Within r2SCAN+rVV10, F$_{2}$OPt in Pbcn is found to have a formation energy of -1.2 eV per atom.
Within r2SCAN+rVV10, ZrSi2S6 in P21/c is found to have a formation energy of -1.1 eV per atom.
Within r2SCAN, MoN$_{5}$W$_{2}$ in Cm is found to have a formation energy of -0.5 eV per atom.
Co3NiSn2 in P-3 was studied in r2SCAN, where its formation energy equals 0.0 eV per atom.
Within r2SCAN, Pd5Si2F2 in P21 is found to have a formation energy of -1.0 eV per atom.
BMgNiO$_{4}$ in P2$_{1}$/c was studied in r2SCAN+U, where its formation energy equals -2.2 eV per atom.
CoCuPb$_{9}$Pd$_{8}$Zr$_{9}$ in I-4m2 was studied in r2SCAN, where its formation energy equals -0.5 eV per atom.
Within r2SCAN+rVV10, MnN$_{5}$Zr$_{3}$ in P2/m is found to have a formation energy of -1.6 eV per atom.
BI$_{7}$Si in R3 was studied in r2SCAN, where its formation energy equals -0.3 eV per atom.
SrMo2O4 in P4/mmm was studied in r2SCAN, where its formation energy equals -2.3 eV per atom.
Ca2La3Ge5 in P-1 was studied in r2SCAN, where its formation energy equals -0.8 eV per atom.
Within r2SCAN, AgIr$_{2}$O$_{5}$ in P2/m is found to have a formation energy of -0.8 eV per atom.
Co$_{2}$NbTe$_{6}$ in P6$_{3}$/mmc was studied in r2SCAN, where its formation energy equals -0.3 eV per atom.
Within r2SCAN, CoGe$_{4}$Mn$_{11}$ in Pmm2 is found to have a formation energy of -0.1 eV per atom.
Within r2SCAN+rVV10, C$_{2}$LaSc in P2/m is found to have a formation energy of -0.3 eV per atom.
NO$_{13}$P$_{3}$Zr$_{2}$ in Cc was studied in r2SCAN, where its formation energy equals -2.6 eV per atom.
Within r2SCAN+rVV10, TlGaSe2 in C2/m is found to have a formation energy of -0.6 eV per atom.
Within r2SCAN+rVV10, orthorhombic diantimony trisulfide is found to have a formation energy of -0.3 eV per atom. Measurements on Sb2S3 (Pnma) find a formation enthalpy of -34.656 kcal/mol (antimonite, 298 K).
Within r2SCAN, CrHf3N5 in C2/m is found to have a formation energy of -1.6 eV per atom.
Within r2SCAN+U, CrNa$_{3}$O$_{4}$ in Pnma is found to have a formation energy of -2.0 eV per atom.
Within r2SCAN, As$_{2}$CCa$_{5}$ in Cmcm is found to have a formation energy of -0.8 eV per atom.
Ni$_{2}$S$_{2}$Te in P1 was studied in r2SCAN+rVV10, where its formation energy equals -0.4 eV per atom.
Fe$_{4}$O$_{12}$SrV$_{2}$ in R3m was studied in r2SCAN+U, where its formation energy equals -2.1 eV per atom.
Within r2SCAN, MoN$_{5}$Ta$_{2}$ in C2/m is found to have a formation energy of -0.9 eV per atom.